First-principles data

| Compound | Space group | System | Functional | Remark | Result | observed |
|---|---|---|---|---|---|---|
| C11b NbSi2 | I4/mmm | - | PBEsol | - | calculated E_gap 0.00 eV | NbSi2 (phase not stated): band gap = 0 eV (metallic, no gap) |
| monoclinic Ca3ZnCu2O6 | No. 10 | - | SevenNet-0 (machine-learned potential) | - | atomic volume 12.2 Å³ per atom | - |
| LaYIn2O6 | P4/mmm | - | LDA | doubtful: it includes the strain energy of another functional's geometry | heat of formation -2.42 eV per atom | - |
| monoclinic NiP2GeSe6 | No. 5 | - | vdW-DF-C09 | - | heat of formation -0.10 eV per atom | - |
| Li2BiNbO6 | R3 | - | WC | - | calculated E_gap 1.36 eV | - |
| tetragonal ZrO2 | - | -0.5% uniaxial strain along [001] | PET-MAD-S 1.6 (machine-learned potential) | - | strain-induced change in total energy 0.256 meV per atom; longitudinal stress in uniaxial tension (+) or compression (−) -1.442 GPa | - |
| SnGeSb4Se8 | Cm | +1.5% biaxial strain in the (010) plane | PBEsol | - | largest Sb–ligand distance in the first coordination shell 3.298 Å; ε⊥ (normal to the (010) plane) -0.244 % | - |
| hexagonal TiWGe | No. 189 | at 3 GPa | r2SCAN | - | unit cell dimension a 7.000 Å; c 3.283 Å; ρ_calc 10.88 g/cm3; mean NN distance 2.582 Å; distance from tungsten to the closest atom in its first coordination shell 2.485 Å; largest W–ligand distance in the first coordination shell 2.599 Å | - |
| orthorhombic SnGeO4 | No. 65 | on the lattice of TiGeO4 | HSE06 | - | calculated E_gap 4.01 eV | - |
| tetragonal Ba2HfZrO6 | No. 123 | - | PBE | doubtful: it includes the strain energy of another functional's geometry | heat of formation -3.35 eV per atom | - |
| rhombohedral Bi2Se3 | R-3m | +3% biaxial strain in the (0001) plane | GFN1-xTB (tight binding) | - | strain-induced change in total energy 10.37 meV per atom; direction-averaged in-plane stress σip (positive for tension) 2.140 GPa | - |
| monoclinic WMoS2Se2 | No. 8 | +3.6% uniaxial strain along [001], other dimensions held | GFN1-xTB (tight binding) | doubtful: it relaxed to a cell whose proportions differ from the given one's by over 8% | me* 0.90 m_0 | - |